compound  system  method  remark  result
reaction Mo(N(CH3)2)4* → Mo(N(CH3)2)3* + N(CH3)2* on Mo(110) precovered with 5.7 CH3 per nm²  slab area 1.75 × 10⁻¹⁴ cm² per cell  RPBE//rev-vdW-DF2  the reactant is unbound in this method, so this means little  transition-state energy relative to the adsorbed reactant 0.66 eV
the reaction N2H4* → 2 NH2* on Ru(10-15) precovered with 0.6 cymene per nm²  1.69 nm² cell, cymene: p-cymene  RPBE//rev-vdW-DF2  the search may have missed a lower arrangement of the layer  transition-state energy relative to the adsorbed reactant 0.42 eV; reverse activation energy relative to the separately adsorbed products 2.92 eV